r2SCAN run on Ta₅Pd₂ in I4/mmm, no. 139, biaxially strained by +2.4% in the (001) plane, cell otherwise fixed (remark: without LO-TO splitting) finished: highest optical phonon frequency at Γ = 172 cm^-1
PBEsol run on L10 VIr in P4/mmm, +0.5% biaxial strain in the (100) plane (remark: without LO-TO splitting) finished: highest optical phonon frequency at Γ = 241 cm^-1
PBEsol run on NiV₂O₆ in C2/m, no. 12 (remark: without LO-TO splitting) finished: highest optical phonon frequency at Γ = 962 cm^-1
HSE06+D3 run on CdI2-type VI2 in P-3m1, +1.5% uniaxial strain along [1-100] (remark: without LO-TO splitting) finished: highest optical phonon frequency at Γ = 210 cm^-1
HSE06 run on MgPt2In in P4/mmm (remark: without LO-TO splitting) finished: highest optical phonon frequency at Γ = 282 cm^-1
PBEsol run on Mg3BeSTe3 in R3m (remark: without LO-TO splitting) finished: highest optical phonon frequency at Γ = 439 cm^-1
PET-OMAD-S (machine-learned potential) run on AgInGa in Ima2, no. 46 (remark: without LO-TO splitting) finished: highest optical phonon frequency at Γ = 194 cm^-1
r2SCAN run on AcHgO6I in P312, +3% biaxial strain in the (10-10) plane, other dimensions held (remark: without LO-TO splitting) finished: highest optical phonon frequency at Γ = 673 cm^-1